Calculated properties

H interstitial near the amorphous HfO2/monolayer WS2 interface, depth 0.4 Å in 1L-WS2 (from interface 2), 1 O neighbours at q = +1, 1 Hf neighbours at q = -1
functional: r²SCAN+rVV10
remark: one site in one model; one charge is only metastable; the same calculation in HSE06 missed its lab check
ε(+1/0) − E_VBM (monolayer WS2): 3.75 eV
ε(+1/-1) − E_VBM (monolayer WS2): 2.40 eV